Simulation summary

At the a mean-field microkinetic model on r2SCAN+rVV10//rev-vdW-DF2 (worse than guessing on published processes) level, thermal atomic layer deposition of TiAl on Al-terminated γ-TiAl(110) using Ti(N(CH3)2)4 followed by AlCl3 and then H2 (doses: 10 Pa for 2 s then 100 Pa for 10 s then 100 Pa for 10 s, with 5 s purges) (remark: this model missed its lab check; the model has no sink for the precursor's carbon, so any that stays limits growth; saturation is unsure, as dense layers rebuild the surface; the slab's lower magnetic state isn't used; etching, with solid TiC favoured; that may be false, as this functional puts deposition too far uphill) shows a net Al deposition per ALD cycle at 400 °C of -0.53 atoms/nm² and a net Ti deposition per ALD cycle at 400 °C of -0.53 atoms/nm². At the PBEsol ΔSCF on r2SCAN+rVV10 geometries level, a surface Si atom (bonded to 3 O, and to O of the adsorbate; 1.2 Å below the adsorbate-free surface's top heavy atom) beside reacted RuO4 (turned into CH3O4Ru (with CH3 from the slab, on Si)) on amorphous SiO2 with 4.1 Si-CH3 per nm² (coverage 0.69 per nm²) (remark: its lab check passed, but had no case like this; one small patch, and a learned potential made the glass; other products may be lower) shows a Si 2p3/2 binding energy (referenced to the vacuum level of the adsorbate-free surface, calibrated to one measured line) of 107.66 eV and a Si 2p3/2 core-level shift with respect to the substrate line of -0.17 eV. According to PBEsol ΔSCF on HSE06 geometries, a Si atom (bonded to 4 O at 1.57 to 1.74 Å; 2.2 Å from the defect's centre; 1.6 Å into the amorphous SiO2 from the interface) at an O vacancy (charge +2; 3.1 Å into the amorphous SiO2 from the interface) in a stack of amorphous SiO$_2$ capped with amorphous HfO$_2$ (remark: atoms' shifts narrowly missed their lab check; one small model of the interface; includes a wider rearrangement of the stack; the frozen core made Si's shifts 12% too large in test molecules) has a final-state relaxation contribution to the Si 2p BE shift vs. the same atom with no defect of -0.02 eV. According to PBEsol on r2SCAN geometries, silicon interstitial in amorphous W$_2$N (largest-void insertion with ionic relaxation, mean of the per-site values) (remark: not checked against measurements; a learned potential made the glass; the glass settled further at some sites) has a solution energy with respect to elemental bulk Si of -0.05 eV. According to ωB97M-V//r2SCAN+rVV10, the reaction O-H* + Hf(NMe2)4 → O-Hf(NMe2)3* + HNMe2 (Hf(NMe2)4 = tetrakis(dimethylamido)hafnium) on OH/NH-covered β-Si$_3$N$_4$(0001), with 6.0 OH nm⁻² and 6.0 NH nm⁻² (surface cell area 1.50 nm²) (remark: r2SCAN+rVV10 missed its lab check on barriers; a lower path may exist; the slab has a lower form) has an activation barrier from the adsorbed state of 0.19 eV and an apparent barrier (transition state vs. separated reactants) of -0.86 eV. At the r2SCAN on r2SCAN+rVV10 geometries level, the reaction As-As + H2O → As-OH + H-As of one molecule with one As-As bond in a-As$_2$Se$_3$ (at one 2.55 Å bond picked as typical, with the attacked As bonded to 2 Se and 1 As, and the leaving As to 2 Se and 1 As at angles of 101° and 103° to the bond) (remark: barely checked against measurements; a learned potential made the glass; probably about 0.2 eV too low, to judge by coupled cluster on molecules; the attacked bond doesn't fully break) shows an E(TS) − E(free molecule) − E(empty glass) of 2.07 eV and a reaction barrier measured from the molecule's most stable state beside the bond of 2.55 eV. According to HSE06-D3(BJ)//r2SCAN+rVV10, a neutral N atom on C's site in H-covered diamond(001)-2×1 (1.01 nm² supercell) (remark: r2SCAN+rVV10 missed its lab check; a carrier lies partly on the slab's underside) has a segregation energy from layer 9 to layer 6, negative if favorable of 0.15 eV and a segregation energy from the ninth atomic layer to the top atomic layer, with that site's H gone to the gas as ½ H2 (negative if favourable) of -2.71 eV. According to transition-state theory on optB88-vdW//r2SCAN+rVV10, the reaction HfCp(NMe2)3 → C11H22HfN3* + H* (by C-H scission; HfCp(NMe2)3 = (cyclopentadienyl)tris(dimethylamido)hafnium) at a full inhibitor layer of 1-hexyne (bound by BuCCH → C6H9* + ½ H2; 5.4 per nm²), less one molecule per cell, on pristine W(110) (1.48 nm² slab cell, gas phase at 10 Pa) (remark: not checked against measurements; a product has no bond to the surface, and might desorb; an unconfirmed saddle; with estimated vibrations) has a common logarithm of the rate coefficient for the reverse process (per second) at 250 °C of -3.9.